The band of the symmetric Si-H stretch of SiH3 bonded to Ge (one mode per cell) at the reacting site before the step SiH3* → SiH* + H2(g) (at two bonded surface atoms (Ge-SiH3 and Ge-H)) on otherwise H-passivated (110) surface of Ge (computational cell 1.4 nm² in area) was studied in r2SCAN+rVV10 (remark: not checked against measurements; this method's intensities are noisy on Si and Ge, and weak ones by twofold or more), where its infrared intensity I⊥ (per cell, field perpendicular to the surface plane) equals 32 km/mol.
The band of the scissor of PH2 bonded to Si (one mode per cell) at the reacting site after the step PH3(g) → PH2* + H* (at two bonded surface atoms (bare Si and bare Si)) on otherwise H-passivated (110) surface of Si (computational cell 1.3 nm² in area) was studied in r2SCAN+rVV10 (remark: not checked against measurements; this method's intensities are noisy on Si and Ge, and weak ones by twofold or more; the product may have lower forms), where its infrared intensity I⊥ (per cell, field perpendicular to the surface plane) equals 1.4 km/mol.
The band of the Al-N stretch of NH2 bonded to Al (mixed with the motion of the slab's own bonds; 2 modes per cell) at the reacting site before the step N-H* + SiMe3(NMe2) → N-SiMe3* + HNMe2 on (10-10) face of AlN whose topmost Al atoms each carry one NH2 and whose topmost N atoms each carry one H (computational cell 0.9 nm² in area) was studied in rev-vdW-DF2 (remark: not checked against measurements), where its infrared intensity I⊥ (per cell, field perpendicular to the surface plane) equals 41 km/mol.
The band of the O-H stretch of hydrogen-bonded OH bonded to Hf and Si (one mode per cell) at the reacting site before the step O-HfCl3* + N2H4 → O-HfCl2(NHNH2)* + HCl (earlier: HfCl4 binds at O-H and loses Cl as HCl) on (101) surface of α-cristobalite SiO2 with 4.9 Q³ silanols/nm² (computational cell 1.6 nm² in area) was studied in DFT-PBEsol (remark: not checked against measurements), where its infrared intensity I⊥ (per cell, field perpendicular to the surface plane) equals 1.8 km/mol.
Within DFT-PBEsol, the band of the bend of OH bonded to two Al (the 3rd highest in wavenumber of 3 such; 2 modes per cell) at the reacting site before the step O-H* + MoF6 → O-MoF5* + HF on hydroxylated α-Al2O3(0001) (15.3 bridging OH/nm²) (computational cell 1.4 nm² in area) (remark: not checked against measurements; less sure, as it couples to atoms that were held) is found to have an infrared intensity I⊥ (per cell, field perpendicular to the surface plane) of 10 km/mol.
The band of the O-H stretch of hydrogen-bonded OH2 bonded to Ga (the 4th highest in wavenumber of 5 such; 2 modes per cell) on OH/H2O-terminated GaN(0001) (3:1 ratio, all surface Ga atoms capped) (computational cell 1.0 nm² in area) was studied in r2SCAN+rVV10 (remark: not checked against measurements; the slab has an unscreened polarization field), where its infrared intensity I⊥ (per cell, field perpendicular to the surface plane) equals 2.9 km/mol.
The band of the N-H stretch of weakly hydrogen-bonded NH bonded to two Si (one mode per cell) at the reacting site after the step N-H* + Si(nPr)Cl3 → N-Si(nPr)Cl2* + HCl on (0001)-oriented β-Si3N4 with 6.0 NH2 and 6.0 NH surface species per nm² (computational cell 1.5 nm² in area) was studied in DFT-PBEsol (remark: not checked against measurements; the product may have lower forms), where its infrared intensity I⊥ (per cell, field perpendicular to the surface plane) equals 22 km/mol.
Within r2SCAN+rVV10, the band of the Al-As stretch of AsH bonded to Al and C (mixed with the motion of the slab's own bonds; one mode per cell) at the reacting site after the step AsH2C(CH3)3(g) → AsHC(CH3)3* + H* (at two bonded surface atoms (bare Al and bare As)) on clean AlAs(110) (1.4 nm² cell) (remark: not checked against measurements; the product may have lower forms) is found to have an infrared intensity I⊥ (per cell, field perpendicular to the surface plane) of 5.8 km/mol.
The band of the bend of CH bonded to two C (mixed with the bend of CH bonded to two C and Cu; the 6th highest in wavenumber of 8 such; one mode per cell) at the reacting site after the step aniline → NHPh* + H* (aniline dissociates at a bond to H) on Cu(111) with no preadsorbed species (computational cell 0.9 nm² in area) was studied in r2SCAN+rVV10 (remark: not checked against measurements; the product may have lower forms), where its infrared intensity I⊥ (per cell, field perpendicular to the surface plane) equals 0.3 km/mol.
The band of the skeletal bend at C bonded to C and three F (mixed with the skeletal bend at C bonded to C and two O; antisymmetric C-F stretch of CF bonded to C and two F; the 2nd highest in wavenumber of 4 such; one mode per cell) at the reacting site after the step OH* + CF3COOH → O2CCF3* + H2O on hydroxyl-terminated monoclinic HfO2(-111) with 2.3 terminal and 2.3 bridged OH per nm² (computational cell 1.3 nm² in area) was studied in DFT-PBEsol (remark: not checked against measurements; the product may have lower forms), where its infrared intensity I⊥ (per cell, field perpendicular to the surface plane) equals 0.5 km/mol.